BLYP run on Y6CN2O3 (C2/m, monoclinic) finished: formation enthalpy = -2.47 eV per atom
MS1 run on CaCu (R-3m) (remark: doubtful: it includes the strain energy of another functional's geometry) finished: formation enthalpy = -0.10 eV per atom
DFT-HSE06 run on YAcNa2TeS3 (Pm, monoclinic) (remark: doubtful: it includes the strain energy of another functional's geometry) finished: formation enthalpy = -1.88 eV per atom
mBEEF run on BiZnCaBaAs (Cmc2_1, orthorhombic) (remark: doubtful: it includes the strain energy of another functional's geometry) finished: formation enthalpy = -0.94 eV per atom
DFT-HSE06 run on In3CdSr2 (Cm, monoclinic) finished: formation enthalpy = -0.50 eV per atom
PET-OMAD-S (machine-learned potential) run on AlGaB2P4 (Amm2, orthorhombic) finished: formation enthalpy = -0.24 eV per atom
r2SCAN+rVV10 run on PbSn3Te4 (Pm-3m, cubic) (remark: doubtful: it includes the strain energy of another functional's geometry) finished: formation enthalpy = -0.33 eV per atom
DFT-r2SCAN run on RhWZr2 (P4/mmm, tetragonal) finished: formation enthalpy = -0.38 eV per atom
SevenNet-0 (machine-learned potential) run on Au2MgSrSi2 (P-3m1, trigonal) finished: formation enthalpy = -0.50 eV per atom
PET-OMat-S (machine-learned potential) run on InB3P2Sb2 (P3m1) finished: formation enthalpy = 0.28 eV per atom
rMS-RPBEl run on CdK4N2 (R-3m, rhombohedral) (remark: doubtful: it includes the strain energy of another functional's geometry) finished: formation enthalpy = 0.45 eV per atom
optPBE-vdW run on CaTlInBr2Cl2 (Cm) finished: formation enthalpy = -1.70 eV per atom